First-principles data

Within DFT-HSE06, Ag on Si's site next to interstitial H in diamond cubic Si (space group Fd-3m) (charge -1, spin 1/2, about Cs symmetry, nucleus: Si with 4 Si at 2.35 to 2.36 Å, 3.8 Å from the atom with the most spin, mean of 2 alike, the higher in axial coupling's size of 2 such) (remark: not fully relaxed; the isotropic part lacks core polarization) is found to have a ²⁹Si a_iso of -11.5 MHz and an anisotropic HF interaction constant b for ²⁹Si (defined by A∥ = a + 2b) of -2.09 MHz.

A C vacancy complexed with a F-for-C substitution (V_C–F_C) in 4H-SiC (4H polytype, charge +2, spin 1/2, on the quasi-cubic site of C and the quasi-cubic site of C, about C1 symmetry, nucleus: Si with 3 C at 1.87 to 1.90 Å and 1 Si at 2.65 Å, with the most spin) was studied in DD-PBE0 on HSE06 geometries (remark: the isotropic part lacks core polarization), where its ²⁹Si a_iso equals -236 MHz and its anisotropic HF interaction constant b for ²⁹Si (defined by A∥ = a + 2b) equals -32.9 MHz.